amorphous SiO2 with 4.1 OH per nm², band of the antisymmetric Si-Cl stretch of Cl bonded to Si (one mode per cell) at the reacting site after the step O-H* + Si(nPr)Cl3 → O-Si(nPr)Cl2* + HCl, 1.5 nm² cell by DFT (PBEsol) (remark: not checked against measurements; one small patch, and a learned potential made the glass; the product may have lower forms; rough, from few k-points) => IR intensity per cell summed over both in-plane directions 73 km/mol
an As dangling bond (backed by one Al, one Ga and one In) with added NH2 near the interface of Al2O3 on As-terminated In0.5Ga0.5As(001), 0.8 Å into the In0.5Ga0.5As from interface 2, the lower As-terminated (001) face of In0.5Ga0.5As against Al2O3 by hybrid DFT (HSE06) (remark: one site in one model; the site was built around H, so may be tight; a lower structure may be missing; the passivant also bonds to other atoms; not checked against measurements) => binding energy (bound if positive) w.r.t. the free NH<sub>2</sub> radical, n-type limit with E<sub>F</sub> at the CBM of In<sub>0.5</sub>Ga<sub>0.5</sub>As 2.66 eV